CuInP$_2$S$_6$-type monolayer of CuGaP$_2$S$_6$, polar-start relaxation, P pointing up by r2SCAN+rVV10 (remark: not checked against measurements; another form is lower than the polar one) → vertical distance between the topmost and bottommost atoms 3.25 Å, 2D polarization P$_z$ (+z upward, normal to the layers) 4.18 pC/m, electrostatic potential difference (top vacuum minus bottom vacuum) 0.472 V